Simulation summary

DFT-PBE run on rutile HfO₂, biaxial ε∥ = +1.5%, (001) plane finished: out-of-plane strain ε⊥ for the (001) orientation = -0.867 %
DFT-PBE run on stannite-type Cu₂ZnSnSe₄, biaxial ε∥ = +1.5%, (001) plane (remark: doubtful) finished: out-of-plane strain ε⊥ for the (001) orientation = -1.933 %
DFT-PBE run on Ruddlesden-Popper Sr₃Mo₂O₇, biaxial ε∥ = -2%, (001) plane finished: out-of-plane strain ε⊥ for the (001) orientation = 1.620 %
DFT-PBE run on tetragonal MnS (I4̄m2), biaxial ε∥ = +1%, (001) plane finished: out-of-plane strain ε⊥ for the (001) orientation = -1.282 %
DFT-r2SCAN run on tetragonal La₂IrIn₈ (P4/mmm), biaxial ε∥ = +3.6%, (001) plane finished: out-of-plane strain ε⊥ for the (001) orientation = -2.709 %
DFT-PBE run on tetragonal zircon BiVO₄ (I4₁/amd), biaxial ε∥ = +2.4%, (001) plane finished: out-of-plane strain ε⊥ for the (001) orientation = -1.366 %
DFT-PBEsol run on tetragonal HfZrNbN₃ (I4mm), biaxial ε∥ = +0.8%, (001) plane finished: out-of-plane strain ε⊥ for the (001) orientation = -0.309 %
DFT-PBEsol run on tetragonal La₂AlNiO₆ (P4/mmm), biaxial ε∥ = +1%, (001) plane finished: out-of-plane strain ε⊥ for the (001) orientation = -0.615 %
DFT-PBE run on HfZrN2 (P4/nmm), +1% biaxial strain in the (001) plane finished: out-of-plane strain ε⊥ for the (001) orientation = -0.438 %
DFT-PBEsol run on tetragonal Cd₂ZnS₂Se (I4̄m2), biaxial ε∥ = -0.5%, (001) plane finished: out-of-plane strain ε⊥ for the (001) orientation = 0.682 %
DFT-PBEsol run on tetragonal Mn₂Fe₂Co₁₀NiPd (I4/mmm), biaxial ε∥ = +2%, (001) plane finished: out-of-plane strain ε⊥ for the (001) orientation = -2.424 %
DFT-r2SCAN run on tetragonal KLaSn₂O₆ (P4/mmm), biaxial ε∥ = +1.6%, (001) plane finished: out-of-plane strain ε⊥ for the (001) orientation = -0.922 %